SrTh2Te5 [I4/mcm]; r2SCAN+rVV10; lattice contribution to the thermal conductivity along a at 300 K (Boltzmann transport, r2SCAN functional): 0.70 W/(m·K); lattice thermal conductivity along the b axis at 300 K (BTE, r2SCAN): 0.70 W/(m·K); lattice thermal conductivity along the c axis at 300 K (BTE, r2SCAN): 0.27 W/(m·K); phonon mean free path at 50% cumulative lattice thermal conductivity at 300 K (BTE, r2SCAN): 6.1 nm; isotropic average of the lattice thermal conductivity tensor at 300 K without isotopic disorder (phonon Boltzmann equation, r2SCAN meta-GGA): 0.56 W/(m·K); 4ph scattering rate Γ_4ph normalised by the total rate for heat-carrying modes at 300 K (BTE with r2SCAN force constants): 19.4 %